Computed values

GeKRbSSe2 (C2/m, monoclinic) | r2SCAN+rVV10 | electric field gradient Vzz at Rb: 2.62 ×10²¹ V/m² | ηQ(Rb): 0.77 | Rb quadrupolar coupling magnitude: 8.46 MHz | max. NQR freq. (Rb): 4.63 MHz | electric field gradient Vzz at K: 0.85 ×10²¹ V/m² | ηQ(K): 0.92